crystal & symmetry & case & method & remark & activation energy of diffusion at a fixed vacancy concentration [eV] \\
\hline
ZrB2 & P6/mmm & V migration by the vacancy mechanism, on Zr's site, paired with a vacancy of Zr & optB86b-vdW on r2SCAN geometries & the same calculation in r2SCAN missed its lab check; may not be converged with the cell's size & 5.20 \\
vanadium(III) nitride & P-6m2 & platinum diffusion by exchange with a vacancy, N-site substitutional–vacancy pair, vacancy also on the N site & PBEsol on r2SCAN geometries & the same calculation in r2SCAN missed its lab check; may not be converged with the cell's size; an upper bound & 2.43 \\
RuSi & Pm-3m & Zn migration by the vacancy mechanism, on Ru's site, paired with a vacancy of Ru & RPBE on r2SCAN geometries & the same calculation in r2SCAN missed its lab check; an upper bound & 3.17 \\
MoC & P-6m2 & Zr migration by the vacancy mechanism, on Mo's site, paired with a vacancy of Mo & RPBE on r2SCAN geometries & the same calculation in r2SCAN missed its lab check & 2.46 \\
columbium carbide & Fm-3m & palladium diffusion by exchange with a vacancy, C-site substitutional–vacancy pair, vacancy also on the C site & PBEsol on r2SCAN geometries & the same calculation in r2SCAN missed its lab check; the ideal crystal is unstable in this method & 3.00 \\
ruthenium monoaluminide & Pm-3m & cadmium diffusion by exchange with a vacancy, Al-site substitutional–vacancy pair, vacancy also on the Al site & optB86b-vdW on r2SCAN geometries & the same calculation in r2SCAN missed its lab check; a structure wasn't relaxed in its final electronic state; an upper bound; the vacancy wasn't relaxed in its final electronic state & 2.82 \\
Ni2Al3 & P-3m1 & W migration by the vacancy mechanism, on Al's site, paired with a vacancy of Al & optB86b-vdW on r2SCAN geometries & the same calculation in r2SCAN missed its lab check & 0.85 \\
Al3Ru2 & I4/mmm & calcium diffusion by exchange with a vacancy, Ru-site substitutional–vacancy pair, vacancy also on the Ru site & PBEsol on r2SCAN geometries & the same calculation in r2SCAN missed its lab check & 2.36 \\
niobium subnitride & P-31m & palladium diffusion by exchange with a vacancy, Nb-site substitutional–vacancy pair, vacancy also on the Nb site & PBEsol on r2SCAN geometries & the same calculation in r2SCAN missed its lab check & 2.83 \\
titanium carbosilicide & P63/mmc & gold diffusion by exchange with a vacancy, Si-site substitutional–vacancy pair, vacancy also on the Si site & r²SCAN & this method missed its lab check & 0.55 \\